indium antimonide (InSb), (110) surface plane, film thickness 13.8 Å
functional: optB88-vdW
electron affinity χ: 4.07 eV
measured: electron affinity = 4.59 eV (single crystal, (110) face, photoelectric threshold minus gap)

Fe6 Ge2 Li1 Si2 in R3m
functional: PET-OMat-S (machine-learned potential)
VRH shear modulus G: 64.94 GPa
Young's modulus E in the Hill approximation: 169.5 GPa
highest Γ-point phonon frequency of the simulation cell: 472.1 1/cm
ΔH_mix relative to LiFe6Ge4 (R-3m) and LiFe6Si4 (R-3m): 13.45 meV atom⁻¹

As2 Hg1 Na1 Sb2 Sc3 in Cmm2
functional: PBE0
calculated energy gap: 1.46 eV

brucite MgH2O2, two-dimensional structure, 1L nanosheet
functional: PBEsol+D3
calculated energy gap: 4.02 eV

Pb1 Sn1 Te2 in P4/mmm
functional: GGA-PBEsol
remark: doubtful: the gap is so narrow that the bands may be crossed or inverted
calculated direct gap Eg,dir: 0.104 eV

Ni1 Pd1 Si2 in P21, (001) surface plane, film thickness 4.6 Å
functional: GGA-PBE
workfunction: 4.75 eV

C3 N3 Nb8 in C222
functional: GGA-PBEsol
calculated energy gap: 0.00 eV

V3Al3Bi2Sb in C2
functional: DFT-LDA
calculated energy gap: 0.00 eV

Nb2MoSi6 in C222, (001) surface, 19.6 Å film
functional: GGA-PBEsol
E_surf: 2.38 J m⁻²

Sb2 Se1 Te2 in P1, Te_Se^{0} (3-fold site), pure-element reservoirs, 30-atom supercell
functional: PBE+D3(BJ)
formation enthalpy: 0.24 eV

Fe1 O12 Pb4 Ru1 Ta2 in I4/mmm
functional: r²SCAN
average volume per atom: 12.9 Å^3/atom

In5N2P3 in R3m, (11-20) surface, 3.9 Å film
functional: GGA-PBEsol
electron affinity χ: 3.90 eV